## cubic Zn₂ZrY (No. 225)
HSE06 results
K0: 83 GPa

## tetragonal Al₅Co₄Ta (No. 123)
SevenNet-0 (machine-learned potential) results
K0: 204 GPa

## tetragonal AlZn₂CuS₄ (No. 121)
PBEsol results
K0: 84 GPa

## trigonal Ir₂RuSi₂ (No. 164)
PBEsol results
K0: 256 GPa

## monoclinic YHTe₂ (No. 11)
rVV10 results
K0: 23 GPa

## tetragonal NiNb₂ (No. 140)
HSE06 results
K0: 209 GPa

## triclinic Sn₂Cu₂Y₂Se₅S (No. 1)
SevenNet-l3i5 (machine-learned potential) results
K0: 33 GPa

## BaAg2HfSe3S (P1)
PBEsol results
K0: 37 GPa

## tetragonal Ir₆NbTi (No. 123)
PBEsol results
K0: 336 GPa

## orthorhombic SnRuMg (No. 47)
PET-OMat-S (machine-learned potential) results
K0: 91 GPa

## V3Mo (Cmcm)
PBEsol results
K0: 218 GPa

## CaFeOS (P21)
PBEsol results
K0: 77 GPa

## orthorhombic RhAsTe (No. 29)
PET-MAD-S 1.6 (machine-learned potential) results
K0: 122 GPa

## trigonal LiScSe₂ (No. 164)
MACE-MPA-0+D3(BJ) (machine-learned potential) results
K0: 52 GPa

## orthorhombic Li₂GeSSe₂ (No. 44)
PET-MAD-S 1.6 (machine-learned potential) results
remark: doubtful: the cell is unstable against strain in DFT
K0: 34 GPa

## BaAu2Te2 (P-3m1)
rev-vdW-DF2 results
K0: 41 GPa

## hexagonal GaMo₄GeC₂ (No. 187)
PET-OMat-S (machine-learned potential) results
K0: 194 GPa

## cubic Ir₂HfMg (No. 225)
r2SCAN results
K0: 206 GPa

## Hf3ZrCl8 (R3m)
PET-OMat-S+D3(BJ) (machine-learned potential) results
K0: 35 GPa

## cubic CdCa₂H₆ (No. 225)
PET-OMAD-S (machine-learned potential) results
K0: 48 GPa

## monoclinic Y₄GaInN₆ (No. 8)
PET-OMat-S (machine-learned potential) results
K0: 121 GPa

## rhombohedral Sc₄Sr₃O₉ (No. 148)
MACE-MPA-0 (machine-learned potential) results
K0: 129 GPa

## In3GaSb2 (P-3m1)
PBEsol results
K0: 50 GPa

## tetragonal WCrMo₄Ta₂N₄ (No. 107)
SevenNet-l3i5 (machine-learned potential) results
K0: 349 GPa